[ωB97M-V/SMD//B3LYP-D4] second intermediate in the aqueous cleavage of the Zr-O bond of Zr(OH)3-OSi(OH)3 (a cluster model of a silicate of Zr) by HF2⁻, 3 further explicit waters, etchant at 1 mol/L, a path on which the metal first binds the new group; at this point: with the bond whole and a new group other than water on the metal: Zr-O Wiberg bond order (bond to the leaving group) = 0.69, intrinsic atomic orbital charge on the central Zr = 1.77 e, intrinsic atomic orbital charge on the leaving O = -0.98 e
[ωB97M-V/SMD//B3LYP-D4] third transition state in the aqueous cleavage of the Zr-O bond of Zr(OH)2F-OZr(OH)3 (a cluster model of ZrO2) by H2O2 (keeping its O-O bond), 3 further explicit waters, etchant at 1 mol/L, a path on which the metal first binds the new group; at this point: Zr-O breaks: Zr-O Wiberg bond order (bond to the leaving group) = 0.04, intrinsic atomic orbital charge on the central Zr = 1.84 e, intrinsic atomic orbital charge on the leaving O = -0.84 e
[ωB97M-V/SMD//B3LYP-D4] third transition state in the aqueous cleavage of the Zr-O bond of Zr(OH)3-OSi(OH)3 (a cluster model of a silicate of Zr) by HF with H3O⁺, 3 further explicit waters, etchant at 1 mol/L, its parts already together, a path on which the metal first binds the new group; at this point: Zr-O breaks: Zr-O Wiberg bond order (bond to the leaving group) = 0.04, intrinsic atomic orbital charge on the central Zr = 1.90 e, intrinsic atomic orbital charge on the leaving O = -0.89 e
[ωB97M-V/SMD//B3LYP-D4] third transition state in the aqueous cleavage of the Zr-O bond of Zr(OH)3-OSi(OH)3 (a cluster model of a silicate of Zr) by HF2⁻, 3 further explicit waters, etchant at 1 mol/L, a path on which the metal first binds the new group; at this point: 2 H transfers: Zr-O Wiberg bond order (bond to the leaving group) = 0.36, intrinsic atomic orbital charge on the central Zr = 1.77 e, intrinsic atomic orbital charge on the leaving O = -0.95 e
[ωB97M-V/SMD//B3LYP-D4] the third transition state in the aqueous cleavage of the Zr-O bond of Zr(OH)3-OSi(OH)3 (a cluster model of a silicate of Zr) by HCl, 3 further explicit waters, etchant at 1 mol/L, its parts already together, a path on which the metal first binds the new group; at this point: Zr-O breaks (remark: the vibrations don't confirm a saddle): Zr-O Wiberg bond order (bond to the leaving group) = 0.04, intrinsic atomic orbital charge on the central Zr = 1.71 e, intrinsic atomic orbital charge on the leaving O = -0.93 e
[ωB97M-V/SMD//B3LYP-D4] the second intermediate in the aqueous cleavage of the Zr-O bond of Zr(OH)3-OZr(OH)3 (a cluster model of ZrO2) by HF2⁻, 3 further explicit waters, etchant at 1 mol/L, a path on which the metal first binds the new group; at this point: with the bond whole and a new group other than water on the metal: Zr-O Wiberg bond order (bond to the leaving group) = 0.76, intrinsic atomic orbital charge on the central Zr = 1.75 e, intrinsic atomic orbital charge on the leaving O = -0.86 e
[ωB97M-V/SMD//B3LYP-D4] intermediate of the Zr(OH)3-OZr(OH)3 + HF reaction (ZrO2 cluster model, Zr–O cleavage, in water), 3 further explicit waters, etchant at 1 mol/L, a path on which the metal first binds the new group; at this point: with the bond whole and a new group other than water on the metal: Zr-O Wiberg bond order (bond to the leaving group) = 0.48, intrinsic atomic orbital charge on the central Zr = 1.77 e, intrinsic atomic orbital charge on the leaving O = -0.84 e, Zr-F Wiberg bond order (new bond) = 0.64